the aqueous equilibrium [Ru(OH)4(H2O)2] + C5H8O2 ⇌ [Ru(C5H7O2)(OH)3(H2O)] + 2 H2O, ligand, in any protonation state: acetylacetonate by ωB97M-V/SMD//B3LYP-D4 with 12 explicit outer waters (remark: not checked against measurements, and ωB97M-V/SMD's mean absolute error on binding constants is 2.5 log units) → logarithm of the equilibrium constant (log_10 K) at 25 °C 6.3, standard Gibbs free energy of reaction at 25 °C -35.7 kJ mol⁻¹
reaction [Pt(OH)₄(H₂O)₂] + C₂H₇NO ⇌ [Pt(C₂H₆NO)(OH)₃(H₂O)] + 2 H₂O in aqueous solution, ligand, in any protonation state: ethanolamine by r²SCAN-D4/SMD//B3LYP-D4 with 12 explicit outer waters (remark: not checked against measurements, and ωB97M-V/SMD's mean absolute error on binding constants is 2.5 log units) → logarithm of the equilibrium constant (log_10 K) at 25 °C 12.8
the aqueous equilibrium [Mo(OH)4(H2O)2] + H3PO4 ⇌ [MoO(HPO4)(H2O)4] + H2O, ligand, in any protonation state: phosphate by PBE0-D3(BJ)/SMD//B3LYP-D4 with no outer waters (remark: not checked against measurements, and ωB97M-V/SMD's mean absolute error on binding constants is 9.3 log units) → logarithm of the equilibrium constant (log_10 K) at 25 °C 6.3
reaction of [WO₂(C₃H₂O₄)(OH)₂]²⁻ with C₃H₄O₄ in water to give [WO₂(C₃H₂O₄)₂]²⁻ plus 2 H₂O, ligand, in any protonation state: malonate by PBE0-D3(BJ)/SMD//B3LYP-D4 with 12 explicit outer waters (remark: not checked against measurements, and ωB97M-V/SMD's mean absolute error on binding constants is 2.5 log units) → logarithm of the equilibrium constant (log_10 K) at 25 °C 1.3
[Hf(OH)₂(H₂O)₆]²⁺(aq) + C₂H₆O₂(aq) ⇌ [Hf(C₂H₅O₂)(OH)(H₂O)₆]²⁺(aq) + H₂O, ligand, in any protonation state: ethylene glycol by DLPNO-CCSD(T)/CBS//B3LYP-D4 plus ωB97M-V/SMD solvation with no outer waters (remark: not checked against measurements, and ωB97M-V/SMD's mean absolute error on binding constants is 9.3 log units) → logarithm of the equilibrium constant (log_10 K) at 25 °C 0.4
formation of [AsO(C₂H₄NO₂)₂(OH)₂]⁻ and 2 H₂O from [As(C₂H₄NO₂)(OH)₅]⁻ and C₂H₅NO₂ in water, ligand, in any protonation state: glycinate by PBE0-D3(BJ)/SMD//B3LYP-D4 with no outer waters (remark: not checked against measurements, and ωB97M-V/SMD's mean absolute error on binding constants is 9.3 log units) → logarithm of the equilibrium constant (log_10 K) at 25 °C -0.2
the aqueous equilibrium [MoO3(OH)]⁻ + C7H6O3 ⇌ [MoO2(C7H4O3)(OH)(H2O)]⁻, ligand, in any protonation state: salicylate by PBE0-D3(BJ)/SMD//B3LYP-D4 with 12 explicit outer waters (remark: not checked against measurements, and ωB97M-V/SMD's mean absolute error on binding constants is 2.5 log units) → logarithm of the equilibrium constant (log_10 K) at 25 °C -4.0
formation of [MoO₂(C₂HO₄)₂(C₂H₂O₄)] and H₂O from [MoO₂(C₂HO₄)₂(H₂O)] and C₂H₂O₄ in aqueous solution, ligand, in any protonation state: oxalate by PBE0-D3(BJ)/SMD//B3LYP-D4 with no outer waters (remark: not checked against measurements, and ωB97M-V/SMD's mean absolute error on binding constants is 9.3 log units) → logarithm of the equilibrium constant (log_10 K) at 25 °C -3.9
the aqueous equilibrium [Sb(OH)3] + Br⁻ + H⁺ ⇌ [SbBr(OH)2(H2O)] by PBE0-D3(BJ)/SMD//B3LYP-D4 with 12 explicit outer waters (remark: not checked against measurements, and ωB97M-V/SMD's mean absolute error on binding constants is 2.5 log units) → logarithm of the equilibrium constant (log_10 K) at 25 °C -0.5
ligand-exchange equilibrium [Hf(OH)₂(H₂O)₆]²⁺ + C₃H₆O₃ ⇌ [Hf(C₃H₄O₃)(H₂O)₆]²⁺ + 2 H₂O in water, ligand, in any protonation state: L-lactate by LC-ωPBE-D3(BJ)/SMD//B3LYP-D4 with no outer waters (remark: not checked against measurements, and ωB97M-V/SMD's mean absolute error on binding constants is 9.3 log units) → logarithm of the equilibrium constant (log_10 K) at 25 °C 7.3
reaction [Ge(C₂H₄NO₂)(OH)₅]²⁻ + C₂H₅NO₂ ⇌ [Ge(C₂H₄NO₂)₂(OH)₄]²⁻ + H₂O in aqueous solution, ligand, in any protonation state: glycinate by r²SCAN-D4/SMD//B3LYP-D4 with no outer waters (remark: not checked against measurements, and ωB97M-V/SMD's mean absolute error on binding constants is 9.3 log units) → logarithm of the equilibrium constant (log_10 K) at 25 °C 1.1
formation of [Ge(C₄H₄O₅)(OH)₃]⁻ and 2 H₂O from [Ge(OH)₅]⁻ and C₄H₆O₅ in water, ligand, in any protonation state: L-malate by ωB97M-V/SMD//B3LYP-D4 with no outer waters (remark: not checked against measurements, and ωB97M-V/SMD's mean absolute error on binding constants is 9.3 log units) → logarithm of the equilibrium constant (log_10 K) at 25 °C 11.5, standard Gibbs free energy of reaction at 25 °C -65.7 kJ mol⁻¹